At the r²SCAN level, SrAlGa₅ (space group P4mm) shows a D_calc of 5.201 g/cm3, an avg. NN distance rNN of 2.605 Å, a lattice constant a of 4.359 Å, a lattice constant c of 7.782 Å, a mean separation ⟨d⟩ between gallium and its 3 closest neighbors of 2.545 Å and a mean separation ⟨d⟩ between aluminum and its 3 closest neighbors of 2.574 Å. At the r²SCAN level, Pt12CoNi2 (space group I4/m) shows a D_calc of 19.06 g/cm3, an avg. NN distance rNN of 2.710 Å, a lattice constant a of 6.128 Å, a lattice constant c of 11.68 Å, a mean separation ⟨d⟩ between nickel and its 12 closest neighbors of 2.737 Å and a mean separation ⟨d⟩ between cobalt and its 12 closest neighbors of 2.737 Å.